First-principles data

Cu2Ag3 in C2/m was studied in GGA-PBEsol, where its volume equals 15 Å³ per atom.

A sulfur dopant on a selenium site (site 4 of 6) in Cu₃GaAl₂Se₆ in No. 5 (site fraction 1/12) was studied in PET-OMAD-S (machine-learned potential), where its substitution energy equals -0.4 eV.

Within r²SCAN, a silicon dopant on a carbon site (site 2 of 2) in Nb₄WC₂N₃ in No. 156 (Si doping level: 12.5%) is found to have a lattice constant a of 2.988 Å, a lattice constant c of 14.54 Å, a mean distance from the doped site to its 6 nearest neighbours of 2.381 Å and a change in volume per atom of 2.442 %.

Within SOGGA11, a neutral cobalt monovacancy (site 1 of 4) in Ti₃NbCo₈ in No. 8 (relative to the pure elements, supercell of 36 atoms) (remark: doubtful: it includes the strain energy of another functional's geometry) is found to have a formation energy of 1.1 eV.

Si₂C in No. 8 was studied in HISS, where its density of states within about 0.4 eV of the Fermi level equals 0.086 states/eV per atom.

A neutral yttrium monovacancy in YTa₂N₄ in No. 63 (relative to the pure elements, supercell of 42 atoms) was studied in GGA-PBEsol, where its formation energy equals 4.7 eV.

An iron dopant on a niobium site in fergusonite LaNbO₄ (site fraction 1/4) was studied in GGA-PBEsol, where its net spin moment of the cell equals 3 μB and its largest spin moment on one atom equals 2.020 μB.

Within GGA-PBEsol, a ruthenium dopant on an iron site (next to 8 Fe) in Fe₆Si in No. 166 (site fraction 1/24) is found to have a substitution energy of 0.8 eV.

Y₂Sn₃Sb in No. 141 was studied in OFR2, where its density of states within about 0.4 eV of the Fermi level equals 0.373 states/eV per atom.

Sb substituting for Te (site 1 of 3) in Cd8SeTe7 in Fmm2 (14.3% Sb) was studied in HSE, where its calculated widest gap near the Fermi level equals 1.004 eV and its calculated gap between filled and empty levels equals 0.000 eV.

Within r²SCAN, ZrMoSi in No. 62 is found to have a lattice constant a of 6.988 Å, a lattice constant b of 3.522 Å, a lattice constant c of 8.220 Å, a density of 7.068 g/cm³, a mean distance to the nearest neighbour of 2.599 Å and a mean distance from Si to its 9 nearest neighbours of 2.701 Å.

A lutetium dopant on a lanthanum site (site 1 of 3) in La₅Ru₂Ga in No. 69 (site fraction 1/20) was studied in HSE, where its substitution energy equals -0.2 eV.